DFT results

At the PET-OMat-S (machine-learned potential) level, tetragonal In$_{3}$Gd$_{2}$Ce (P4/mmm, no. 123) shows a volume of 27.5 Å³ per atom.

At the PBEsol level, Ba2CuAuAs2 (C2/m) shows a volume of 25.5 Å³ per atom.